Simulation summary

## fcc Ti(110), slab thickness = 5.7 Å
PBEsol results
surface energy per unit area: 2.09 J/m2
lab value: Ti (phase not stated): mean surface energy = 1.7 J/m² (high temperature, printed temperature unit doubtful)

## LuNi2B2C in I4/mmm, (100) surface, 3.5 Å film
r2SCAN results
remark: doubtful: it includes the strain energy of another functional's geometry
surface energy per unit area: 2.36 J/m2

## monoclinic WP₂(100) in C2/m, slab thickness = 14.9 Å
MACE-MPA-0 (machine-learned potential) results
surface energy per unit area: 1.61 J/m2

## rhombohedral Cd₂SSe(112̄0) in R3m, slab thickness = 4.2 Å
PET-OMAD-S+D3(BJ) (machine-learned potential) results
surface energy per unit area: 0.52 J/m2

## V₂AlC MAX phase(101̄0), slab thickness = 7.6 Å
PBE results
surface energy per unit area: 3.06 J/m2

## orthorhombic GaAl₂N₃(010) in Imm2, slab thickness = 9.4 Å
PBEsol results
surface energy per unit area: 2.43 J/m2

## BAlSb2 in R3m, (11-20) surface, 4.0 Å film
MACE-MPA-0 (machine-learned potential) results
surface energy per unit area: 0.39 J/m2

## Ca2N in R-3m, (11-20) surface, 7.1 Å film
PET-OMAD-S (machine-learned potential) results
surface energy per unit area: 0.71 J/m2

## monoclinic Mo₂CoS₄(001) in C2/m, slab thickness = 10.8 Å
PBE results
surface energy per unit area: 1.75 J/m2

## rhombohedral InGaP₂(112̄0) in R3̄m, slab thickness = 3.8 Å
PBE results
surface energy per unit area: 0.37 J/m2

## orthorhombic TaNbP₂(100) in Imm2, slab thickness = 10.0 Å
PBEsol results
remark: doubtful: it includes the strain energy of another functional's geometry
surface energy per unit area: 3.00 J/m2

## MgIn in P4/mmm, (101) surface, 13.1 Å film
PBE results
surface energy per unit area: 0.45 J/m2